DFT results

## 1.5 µm layer of doped (1 × 10¹⁵/cm³) GeSi
VASP (PBE) results
electrical breakdown voltage: 31.7 V
electron drift velocity at breakdown: 0.838 10⁷ cm/s
electric field F at α_h = 10⁴ cm⁻¹: 0.227 MV/cm

## La2Rh [I4/mcm, tetragonal]
GGA-PBE results
magnetization M: 0.00 Bohr magnetons per atom

## BiHgO2Cl [P21/m, monoclinic], (100) surface plane
r2SCAN+rVV10 results
electron affinity (semilocal DFT): 4.60 eV
semilocal IP: 6.99 eV

## ScOI [C2/m], (100) surface
HSE06, with the vacuum from r2SCAN+rVV10 results
IP (HSE06): 6.35 eV
electron affinity χ of the lowest-energy surface calculated with HSE06: 3.26 eV

## crystal of GaN with beryllium doping of 10^15.8 per cm³, thermally annealed at 860 °C following 860 °C growth at anion share 1 under hydrogen at 10^0 bar
Our DFT code (r2SCAN) results
remark: hydrogen from H2 or its compound with the anion, whichever gives it the lower chemical potential
E_F(300 K): 0.259 eV
acceptor transition level relative to the VBM: 0.218 eV

## Ba2Rh9B6 [P6/mmm], (10-10) surface
r²SCAN results
surface energy per unit area: 1.57 J m-2

## B-doped Si with a doping level of 10^19.3 cm⁻³ and a growth temperature of 900 °C
VASP (PBEsol) results
remark: an upper limit
log10 of the compensating charge density in e/cm³: 12

## Hf2Ga3Bi [Cmcm, orthorhombic]
r²SCAN results
volumetric mass density: 10.92 g/cm3
signed distance to the hull of all other phases (positive above): 66 meV atom⁻¹
atomisation energy per atom: 4.32 eV per atom
DOS at the Fermi level: 0.28 per eV per atom

## LaAuBi [F-43m, cubic], (111) surface plane
r²SCAN results
surface energy per unit area: 0.56 J m-2

## chalcopyrite MgSiAs2 [I-42d, tetragonal], selenium substituting for arsenic
the study of a defect (r2SCAN, against HSE06's band edges) results
ΔE_f of the defect at midgap under optimal growth conditions for its formation: 1.21 eV

## RbLaO2 [R-3m]
r²SCAN results
ΔH_f: -2.84 eV per atom

## NaPbI3 [P3m1, trigonal]
r2SCAN+rVV10 results
volumetric mass density: 5.14 g/cm3
signed distance to the hull of all other phases (positive above): 90 meV atom⁻¹
atomisation energy per atom: 2.66 eV per atom

## NbBrCl [P-1, triclinic]
HSE06+D3 results
calculated band gap: 0.89 eV

## LaRhGe2 [Cmcm], (111) surface
r²SCAN results
work function Φ: 4.02 eV

## tetragonal PdBi2, (001) surface plane
r2SCAN+rVV10 results
work function Φ: 3.82 eV

## Mo3Ge4Si2 [Pnma, orthorhombic]
r²SCAN results
magnetization M: 0.00 Bohr magnetons per atom

## CaSi2 [I41/amd]
r²SCAN results
volumetric mass density: 2.60 g/cm3
signed distance to the hull of all other phases (positive above): 24 meV atom⁻¹
atomisation energy per atom: 4.21 eV per atom
DOS at the Fermi level: 0.25 per eV per atom
experiment: density 2.58 g/cm³ (α-ThSi2 type, high-pressure high-temperature synthesised form, X-ray diffraction)

## YPt2B2C [I4/mmm, tetragonal], hydrogen at an interstitial site
r²SCAN results
binding energy of a single interstitial H atom: -1.18 eV
excess volume of the cell with one added H atom over the pristine cell: 3.1 Å³
net spin moment change of the simulation cell after inserting one hydrogen atom: 0.00 μB

## Zr5Ga4 [P63/mcm, hexagonal]
r²SCAN results
volumetric mass density: 6.99 g/cm3
signed distance to the hull of all other phases (positive above): 51 meV atom⁻¹
atomisation energy per atom: 5.04 eV per atom
DOS at the Fermi level: 0.95 per eV per atom

## MoS2: monolayer MoS2 with 3 H added and 1 S removed, structure 5a208f
r²SCAN results
total energy change from the initial state: -1.55 eV

## Ba2RhIr3 [R-3m, rhombohedral]
r²SCAN results
ΔH_f: -0.14 eV per atom

## AgGaSnS4 [I-4, tetragonal]
r2SCAN+rVV10 results
ΔH_f: -0.54 eV per atom

## NaLaTe2 [R-3m, rhombohedral], hydrogen at an interstitial site
the study of a defect (r2SCAN, against HSE06's band edges) results
ΔE_f of the defect at midgap under optimal growth conditions for its formation: 1.74 eV
defect formation energy of interstitial hydrogen in the +1 charge state for E_F at the top of the valence band: 0.85 eV

## Rb2PoI6 [Fm-3m, cubic]
r2SCAN+rVV10 results
ΔH_f: -0.93 eV per atom